transition-state theory on r2SCAN+rVV10 predicts that the reaction [C7H8N]* + MoCl5 → Cl* + [C7H8N]MoCl4 at a full inhibitor layer of p-toluidine (bound by toluidine → C7H8N* + ½ H2; 5.6 per nm²) on clean TiN (100) facet (1.78 nm² cell, gas at 10 Pa) (remark: not checked against measurements; from a constrained structure, not a true saddle; the adsorbed precursor is ionized, so this holds only at about one per cell; with estimated vibrations) has a log10 of the prefactor of the reaction from the adsorbed state in s⁻¹ (400 °C) of 10.8 and a log10 of the rate constant of the reaction from the adsorbed state in s⁻¹ (400 °C) of -49.3.
r2SCAN+rVV10 gives the reaction C8H18O3P* + H2 → OctPO3H2 + H* at a full inhibitor layer of octylphosphonic acid (bound by OctPO3H2 → PC8H18O3* + ½ H2; 5.4 per nm²) on bare W(110) (1.48 nm² cell) a H-O distance at the transition state (a bond that the reaction forms) of 1.16 Å, a H-H distance at the transition state (a bond that the reaction breaks) of 1.13 Å, a O-W distance at the transition state (a bond that the reaction breaks, shortest of 3) of 2.17 Å, a O-W distance at the transition state (a bond that the reaction breaks, longest of 3) of 2.51 Å, a lower bound on the transition state's imaginary frequency of 577 cm-1 and a zero-point correction to the transition-state energy (relative to the separated reactants) of 0.07 eV.
optB88-vdW//r2SCAN+rVV10 gives RuO4 adsorbed on a full inhibitor layer of 1-hexyne (bound by BuCCH → C6H9* + ½ H2; 6.3 per nm²), less one molecule per cell, on Ru (0001), bare (1.57 nm² cell) (remark: not checked against measurements; it binds more strongly between the inhibitors; the adsorbed precursor is ionized, so this holds only at about one per cell) a molecular adsorption energy (negative if bound) of -0.87 eV.
optB88-vdW//r2SCAN+rVV10 gives the reaction Co(CO)3(NO) → Co(CO)3* + NO* at a full inhibitor layer of aniline (bound by aniline → C6H6N* + ½ H2; 5.4 per nm²), less one molecule per cell, on bare Cu(111) (1.48 nm² cell) (remark: not checked against measurements) a reaction energy (from the separated reactants to the adsorbed products) of 1.44 eV.
transition-state theory on rev-vdW-DF2//r2SCAN+rVV10 gives bis(cyclopentadienyl)ruthenium adsorbed on α-cristobalite SiO2(101) with 4.9 NH2 per nm² (1.63 nm² cell) (remark: not checked against measurements; the slab has a lower form; the surface is metastable, as it has a lower form) a Arrhenius activation energy of molecular desorption (250 °C) of 0.56 eV, a log10 of the rate constant of molecular desorption in s⁻¹ (150 °C) of 9.7, a log10 of the rate constant of molecular desorption in s⁻¹ (250 °C) of 11.0, a log10 of the rate constant of molecular desorption in s⁻¹ (350 °C) of 11.8 and a log10 of the rate constant of molecular desorption in s⁻¹ (450 °C) of 12.4.
transition-state theory on r2SCAN+rVV10 gives HfCl4 adsorbed on a full inhibitor layer of pivalic acid (bound by tBuCOOH + OH* → C5H9O2* + H2O; 3.3 per nm²), less one molecule per cell, on amorphous HfO₂ surface bearing 6.7 OH groups per nm² (1.19 nm² cell, gas at 10 Pa) (remark: not checked against measurements; one patch of a glass that a learned potential made; with estimated vibrations) a log10 of the equilibrium fractional coverage by the intact molecule, ignoring reactions (250 °C) of 0.0.